Computed values

Crystal	Space group	Theory	Remark	Result
Mg2TlCsCl6	P-6m2	PBEsol	-	V/N 26.0 Å³/atom
3R-MoS2	R3m	HSE06@PBE	-	computed VBM–CBM gap 1.28 eV
GaLuO3	R3c	MACE-MPA-0 (machine-learned potential)	-	V/N 11.6 Å³/atom
Cd5S4Se	Imm2	LDA	doubtful: it includes the strain energy of another functional's geometry	heat of formation -0.62 eV per atom